| crystal | system | functional | remark | ΔE_ads relative to the clean surface (positive = weaker adsorption) [eV] |
|---|---|---|---|---|
| Ru(CH3)Cp(CO)2 adsorbed on Ru(0001) precovered with 6.3 CH3 per nm² | 1.59 nm² surface supercell | r2SCAN+rVV10//rev-vdW-DF2 | the same calculation in rev-vdW-DF2 missed its lab check on clean surfaces; the layer rearranges into a higher form than its reference, and a lower one may exist; it may split as it lands; the search may have missed a lower arrangement of the layer | 1.72 |
| CH3O* on Rh(111) with C5H5 preadsorbed at 1.9 nm⁻² | 1.57 nm² surface supercell | rev-vdW-DF2 | this method missed its lab check on clean surfaces; the clean surface's cell may differ in width | 0.16 |
| BH2 adsorbed on Ir(211) precovered with 1.6 hfac per nm² | 1.82 nm² cell, hfac: hexafluoroacetylacetonate | optB88-vdW//rev-vdW-DF2 | the same calculation in rev-vdW-DF2 missed its lab check on clean surfaces; an adsorbed state may be short-lived; the clean surface's cell may differ in width | 0.27 |
| H(ads) on Mo(321) with an existing C6H6 coverage of 1.8 nm⁻² | 1.67 nm² surface supercell | RPBE//rev-vdW-DF2 | the same calculation in rev-vdW-DF2 missed its lab check on clean surfaces; the clean surface's cell may differ in width | 0.08 |